First-principles data

r²SCAN+U gives LiFeSi₂O₆ in P2₁, monoclinic a site magnetic moment (max.) of 3.80 μB, a μ_0M_s of 0.00 T and an energy by which FM order is favored over the best competing order of -83 meV per magnetic atom.
r²SCAN predicts that Na₂CoCrO₄ in Imma, orthorhombic has a site magnetic moment (max.) of 2.40 μB, a μ_0M_s of 0.00 T and an energy by which FM order is favored over the best competing order of -6.7 meV per magnetic atom.
GGA-PBE predicts that Cs4EuBeTe4 in I222 has a site magnetic moment (max.) of 6.85 μB, a μ_0M_s of 0.17 T and an energy by which FM order is favored over the best competing order of 0.0 meV per magnetic atom.
r²SCAN+U gives Li₅Cr₃O₈ in F222, orthorhombic a site magnetic moment (max.) of 2.11 μB, a μ_0M_s of 0.61 T, a Fermi-level spin polarization magnitude of 100 % and an energy by which FM order is favored over the best competing order of 25 meV per magnetic atom.